Computed values

[DFT-LDA] VMnCoGe (P4mm): formation energy = -0.26 eV/atom
[TASK] Co2Ni2GeSi (P4/mmm), lattice fixed to that of Ni2Pd2GeSi: density of states N(E) averaged over approximately E_F ± 0.4 eV = 0.904 states/eV per atom, spin polarization around the Fermi energy = -42.58 %, max. atomic spin moment m_s = 1.126 Bohr magnetons